Computed values

wet chemical oxidation of the Si-Si bond of SiH(SiH3)2-SiH3 (Si cluster model) with aqueous HOCl, 3 additional explicit water molecules, 1 M etchant, single-step oxidation | PBE0-D3(BJ)/SMD//B3LYP-D4 (remark: this method missed its lab check) | relative Gibbs energy of the pre-reactive complex (25 °C, separated reactants as zero) 30.1 kJ/mol | Gibbs energy of the transition state relative to the separated reactants (2 Si-O bonds form, Si-Si breaks and O-Cl breaks, 25 °C) 91.4 kJ/mol | relative Gibbs energy of the post-reaction complex (25 °C, separated reactants as zero) -365.7 kJ/mol
amorphous In-Ga-Zn oxide (In:Ga:Zn = 2:1:1), O atom (bonded to 3 In and 1 Zn; 3.46 Å from the defect) at an O vacancy (charge 0; the missing O was bonded to 1 In and 2 Ga; nearest metals In at 1.5 Å, Ga at 1.7 Å, Ga at 2.8 Å, Zn at 3.2 Å and Zn at 3.3 Å) | DFT-r2SCAN (remark: such values missed their lab check; a learned potential made the glass) | ¹⁷O C_Q 1.13 MHz | η (EFG) 0.38
pristine W(110), reaction [C4H7O]* + HfCl4 → Cl* + [C4H7O]HfCl3* at a full inhibitor layer of butanoic acid (bound by nPrCOOH → C4H7O* + O* + ½ H2; 4.0 per nm²), 1.48 nm² supercell, gas pressure 10 Pa | transition-state theory on r2SCAN+rVV10 (remark: not checked against measurements; with estimated vibrations) | log10(A / s⁻¹) for the reaction from the adsorbed state at 250 °C 13.1 | log10(k/s⁻¹) from the adsorbed state at 250 °C 6.4
InGaZnO4 (amorphous, quench rate = 3 K/ps), O atom (bonded to 2 In and 2 Zn; 2.96 Å from the defect) at an O vacancy (charge +2; the missing O was bonded to 2 In, 1 Ga and 1 Zn; nearest metals In at 2.3 Å, Zn at 2.4 Å, In at 2.4 Å, Ga at 2.7 Å and Zn at 3.2 Å) | DFT-r2SCAN (remark: not checked against measurements; a learned potential made the glass; without the cell's charged background, about 0.2 eV higher per unit of positive charge; with the core hole its sign may differ) | O 1s XPS binding energy shift (initial-state approximation) referenced to the mean of all O sites in the defect-free film 0.87 eV | O 1s BE shift (initial state only, same atom, defective minus pristine) 0.54 eV
2H-MoS2 (P63/mmc) with Re on 12.5% of the Mo sites (2.3×10²¹ cm⁻³), bulk layered crystal, periodic array of neutral dopants, at the undoped r2SCAN+rVV10 lattice, no spin-orbit coupling | HSE06 on r2SCAN+rVV10 geometries (remark: not checked against measurements) | doping-induced valence band edge shift (aligned at the host cores) -0.119 eV | retained spectral weight at the valence band maximum (VBM) 96 % | atom-projected weight of Re at the valence band edge EV 5.1 % | host-core-aligned shift of the conduction band minimum (CBM) with doping -0.190 eV | fraction of spectral weight preserved at the conduction band edge 93 % | rhenium character of the conduction band edge 15 %
N-doped amorphous In-Zn-O (one N_O, In:Zn = 2:1), site average | HSE06 (relaxed in HSE06) (remark: a learned potential made the glass; not checked against measurements, and a related check on crystals missed; the sites that gave a value needn't be typical) | reaction energy for filling the oxygen vacancy with ½N2 (charge state 0 → -1, Fermi level at the CBM, negative if favorable) 1.29 eV
pristine Cu(111), reaction RuO4 → RuO3* + O* at a full inhibitor layer of acetic acid (bound by AcOH → C2H3O2* + ½ H2; 6.7 per nm²), less one molecule per cell,, 1.48 nm² supercell, gas pressure 10 Pa | transition-state theory on rev-vdW-DF2//r2SCAN+rVV10 (remark: not checked against measurements; the inhibitors move aside, over an unknown barrier; with estimated vibrations) | Arrhenius activation energy of the surface reaction starting from the adsorbed state at 250 °C 1.21 eV | log10(k/s⁻¹) from the adsorbed state at 250 °C 1.5 | log10(k_−1/s⁻¹) for the reverse step at 250 °C 11.7 | base-10 logarithm of the per-site forward rate in s⁻¹ at 250 °C, assuming no reverse reaction 1.5
wz-AlN containing Mg and Hf at overall cation-site fractions of 12.5% and 12.5%, with the dopants arranged in unbroken columns along [0001], Al36Mg6Hf6N48 supercell, cell shape and volume relaxed to zero stress | DFT (LDA) (remark: not checked against measurements) | unit-cell dimension a 3.189 Å | c-axis length 4.949 Å
amorphous Si3N4 surface with 4.3 NH2 nm⁻² and 4.3 NH nm⁻², reaction N-H* + MoCl5 → N-MoCl4* + HCl at a full inhibitor layer of benzotriazole (bound by benzotriazole + NH2* → C6H4N3* + NH3; 3.4 per nm²), 1.16 nm² supercell, gas pressure 10 Pa | transition-state theory on rev-vdW-DF2//r2SCAN+rVV10 (remark: not checked against measurements; a higher saddle may lie on the way; an unconfirmed saddle; its edge-sharing tetrahedra may be unusually reactive; one patch of a glass that a learned potential made; other bonds change too; the by-product is still bonded; the slab has a lower form; with estimated vibrations) | log10(r_net / s⁻¹) per site at 250 °C, competing reactions neglected -21.5 | log10(r_net / s⁻¹) per site at 400 °C, competing reactions neglected -17.1 | log10(r_net / s⁻¹) per site at 550 °C, competing reactions neglected -14.4
NiAl (Pm-3m), free-standing 3.04 nm thick (110) film, 15 atomic layers, with 8.6 H atoms/nm² adsorbed in an ordered layer on the top face, 300 K, current along [1-10] | DFT-r2SCAN (remark: not checked against measurements) | Sharvin conductance per width GSh/W at a Fermi-level offset of -0.2 eV 26.7 G₀/nm | Sharvin conductance per width GSh/W at a Fermi-level offset of -0.1 eV 26.5 G₀/nm | Sharvin conductance per width GSh/W at a Fermi-level offset of +0.1 eV 28.1 G₀/nm | Sharvin conductance per width GSh/W at a Fermi-level offset of +0.2 eV 27.5 G₀/nm
non-crystalline In–Ga–Zn oxide with [In]:[Ga]:[Zn] = 2:2:1, O atom (of a hydroxyl; neighbours Zn at 1.99 Å (which has 4 O), In at 2.17 Å (5 O), In at 2.59 Å (6 O); H at 1.010 Å; 1.01 Å from the defect) at interstitial H (charge +1; as a hydroxyl; nearest metals Zn at 2.4 Å, In at 2.6 Å, In at 2.7 Å, Zn at 2.8 Å and Ga at 2.9 Å), broadened by 1 eV, energy scale aligned to the experimental peak of ZnO | LAK with a full core hole on r2SCAN geometries (remark: not checked against measurements; a learned potential made the glass) | O K-edge XANES peak height (absolute cross section, peak 1 of 3) 0.77 Mb | σ_peak (O K-edge, 2nd of 3 peaks) 1.47 Mb | photoabsorption cross-section σ at the 3rd of 3 O K-edge peaks 0.48 Mb
B-Ta2O5 (C2/c), Bi on Ta's site | DD-RSH-CAM (remark: spin-orbit coupling matters here, and is left out) | transition level ε(0/+) measured from the VBM 1.51 eV | transition level ε(0/+) measured down from the CBM 4.15 eV | transition level ε(2-/0) measured from the VBM 3.09 eV | transition level ε(2-/0) measured down from the CBM 2.57 eV
the gas-phase dissociation Ir(acac)(C2H4)⁺ → Ir(acac) + C2H4⁺, acac: acetylacetonato | ωB97M-V//ωB97X-D3(BJ) (remark: not checked against measurements) | 0 K dissociation energy 5.91 eV
rearranged form of amorphous Al2O3 with OH, after replacing 1.8 OH per nm² by Cl, reaction OH(surface) + HCl(g) → Cl(surface) + H2O(g), 1.11 nm² cell | HSE06//r2SCAN+rVV10 (remark: not checked against measurements; a rebuilt layer, which a real surface needn't reach; one patch of a glass that a learned potential made) | ΔEr averaged over coverage from 0 to this value -0.34 eV | mean reaction energy between 0.9 nm⁻² and this coverage -0.29 eV
LaF3 bulk (P-3c1), etch reaction LaF3(s) + Hhfac(g) → LaF2(hfac)(g) + HF(g) | rev-vdW-DF2//r2SCAN+rVV10 (remark: only r2SCAN+rVV10 has a lab check's verdict) | energy change of the overall reaction per etched atom 3.49 eV
Ru(0001) with 6.0 Cl/nm² on the terrace, etch step *RuO2Cl + *Cl → RuO2Cl2(g) (the Ru is an adatom, and takes Cl from the terrace), surface area of 1.01 nm² per cell | r2SCAN+rVV10 (remark: not checked against measurements; the saddle may be that of another motion) | Ea 0.07 eV | backward barrier from the adsorbed product state 0.17 eV | max_(i<j) (Ej − Ei) along the reaction path, including desorption 4.83 eV
wurtzite-structure AlN containing 4.17 at.% gallium and 4.17 at.% yttrium relative to total cations, unstressed single-domain crystal, disorder represented by a single Al44Ga2Y2N48 quasirandom cell | DFT (LDA) (remark: not checked against measurements) | piezoelectric coefficient e33 1.69 C/m2 | piezoelectric coefficient e31 -0.68 C/m2 | piezoelectric coefficient e15 -0.39 C/m2 | effective thin-film piezoelectric coefficient e31,f -1.25 C/m2
gaseous WFCl2, name: dichlorofluorotungsten | ωB97M-V//ωB97X-D3(BJ) (remark: a ground state's spin is unsure) | cation energy change on optimisation from the neutral molecule's geometry -0.39 eV | energy change on structural relaxation of the anion after vertical electron attachment -0.14 eV
organosilicate glass (SiCOH) with one methyl group to three Si (modelled as Si30C10O55H30), one Cl2 molecule, at one cell's lowest site, centred 2.61 Å from the nearest atom of the undisturbed glass, closest contact Cl to H 2.73 Å | rev-vdW-DF2 on r2SCAN+rVV10 geometries (remark: not checked against measurements; the glass is a bond-switching model) | gas insertion energy E_ins (w.r.t. the free gas, negative for binding) -0.47 eV
gaseous CoO(CO)3 | ωB97M-V//ωB97X-D3(BJ) | spin multiplicity of the ground state 4
an O vacancy holding two H in amorphous In-Ga-Zn oxide (In:Ga:Zn = 2:3:1), mean over sites | HSE06 + transition-state theory with r2SCAN prefactors (remark: a learned potential made the glass; not checked against measurements; in r2SCAN it would probably ionise first at some sites; a larger cell would probably lower r2SCAN's barrier at some sites) | log10 of the rate per second for two metal-bound H converting to H2, lowest-barrier path, charge 0, at 100 °C -4.7 | log10 of the rate per second for two metal-bound H converting to H2, lowest-barrier path, charge 0, at 250 °C 0.5 | log10 of the rate per second for two metal-bound H converting to H2, lowest-barrier path, charge 0, at 400 °C 3.4
clean GaAs(110), reaction Mg(C5H5)2(g) → MgC5H5* + C5H5* (dissociative adsorption; MgC5H5 goes to the As atom and C5H5 to the Ga atom) at two bonded surface atoms (bare Ga and bare As), 1.35 nm² cell | r2SCAN+rVV10 (remark: not checked against measurements) | adsorption energy before reaction (negative if bound) -0.81 eV | energy change on going from the separated reactants to the product -0.69 eV
non-crystalline In–Ga–Zn oxide with [In]:[Ga]:[Zn] = 3:1:1, In atom (bonded to 6 O; 3.52 Å from the defect) at interstitial H (charge -1; as a hydroxyl; nearest metals In at 2.5 Å, Zn at 2.7 Å, In at 2.7 Å, In at 2.8 Å and Zn at 3.1 Å) | DFT-r2SCAN (remark: such values missed their lab check, which had only other elements; a learned potential made the glass; it may ionize in a larger cell; metals trap two of the electrons, and in HSE06 such forms are almost never as stable as charge +1) | quadrupole coupling constant C_Q of ¹¹⁵In 167 MHz | η (EFG) 0.74
yttrium aluminum garnet (YAG), substitutional As impurity at the O site | r2SCAN with HSE06 band edges (remark: an unsure finite-size correction; a charge may not be stable; the host's gap may be too narrow; this method missed its lab check) | transition level ε(4+/5+) measured from the VBM 2.13 eV | transition level ε(4+/5+) measured down from the CBM 4.13 eV | transition level ε(3+/4+) measured from the VBM 2.34 eV | transition level ε(3+/4+) measured down from the CBM 3.92 eV
non-crystalline In–Ga–Zn oxide with [In]:[Ga]:[Zn] = 10:1:1, O atom (neighbours In at 2.09 Å (which has 5 O), In at 2.15 Å (5 O), In at 2.31 Å (5 O), In at 2.51 Å (5 O); 2.47 Å from the defect) at an O vacancy (charge +2; the missing O was bonded to 4 In; nearest metals In at 2.2 Å, In at 2.5 Å, In at 2.6 Å, In at 2.6 Å and In at 3.7 Å), broadened by 1 eV, energy scale aligned to the experimental peak of ZnO | LAK with a full core hole on r2SCAN geometries (remark: not checked against measurements; a learned potential made the glass) | O K-edge XANES peak height (absolute cross section, peak 1 of 3) 1.10 Mb | σ_peak (O K-edge, 2nd of 3 peaks) 0.60 Mb | photoabsorption cross-section σ at the 3rd of 3 O K-edge peaks 0.48 Mb
antipolar orthorhombic (Pbca) HfO2 with Y on 6.25% of the cation sites and compensating vacancies on 1.56% of the O sites, with the dopants filling adjacent cation planes in turn, normal to the polar phase's b axis, Hf30Y2O63 supercell, cell shape and volume relaxed to zero stress | DFT-PBEsol (remark: not checked against measurements) | energy relative to the polar orthorhombic Pca2_1 phase -14.0 meV per formula unit
gas-phase dissociative ionization e⁻ + GaMe(AsH3) → GaMe + AsH3⁺ + 2 e⁻ | CCSD(T)//ωB97X-D3(BJ) (remark: not checked against measurements) | thermodynamic threshold (T = 0 K) 9.76 eV
the reaction Ir(CH2CHCH2)2* → Ir(CH2CHCH2)(CH2CCH2)* + H* on Ir(111) | RPBE//rev-vdW-DF2 (remark: this method puts whole depositions too far uphill) | ΔEr (each adsorbed species calculated separately) -0.27 eV
non-crystalline In–Ga–Zn oxide with [In]:[Ga]:[Zn] = 1:4:1, O atom (bonded to 2 Ga and 1 Zn; 3.81 Å from the defect) at interstitial H (charge -1; as H on metal; nearest metals Ga at 1.5 Å, Zn at 1.7 Å, Ga at 2.9 Å, Ga at 3.3 Å and Ga at 3.4 Å) | DFT-r2SCAN (remark: such values missed their lab check; a learned potential made the glass; usually not the lowest form at this charge) | ¹⁷O C_Q 5.06 MHz | η (EFG) 0.54
a-In-Zn-O (cation ratio In:Zn = 1:5), In atom (with a share of the trapped electrons; neighbours O at 2.13, 2.14, 2.17 and 2.20 Å; nearest metal Zn at 2.68 Å; 2.29 Å from the defect) at an O vacancy (charge 0; the missing O was bonded to 1 In and 4 Zn; nearest metals Zn at 1.7 Å, Zn at 1.7 Å, In at 2.3 Å, Zn at 2.3 Å and Zn at 2.4 Å) | LAK on r2SCAN geometries (remark: such values missed their lab check, which had only other elements; a learned potential made the glass; it may ionize in a larger cell) | quadrupole coupling constant C_Q of ¹¹⁵In 128 MHz | η (EFG) 0.86
LiAl (lithium aluminide) (Fd-3m), Cl interstitial defect | RPBE + defect scattering theory (remark: not checked against measurements; a host atom left its site as it relaxed) | dilute-limit defect resistivity per at.% 84.4 μΩ cm per at.%
zinc-blende InAs (F-43m), C on In's site, charge +1, no free-carrier scattering, 1e20 defects/cm³, 300 K, relaxation-time approximation | HSE06 (partly with r2SCAN force constants) + T-matrix and Boltzmann transport (remark: the same calculation in r2SCAN missed its lab check on dopants that give free carriers; the defect's scattering is probably a little low; from a small supercell, whose images affect the defect strongly) | upper cutoff frequency for 50% of the cumulative phonon thermal conductivity 0.97 THz | phonon mean free path ℓ at which the normalised accumulated κ is 50% 480 nm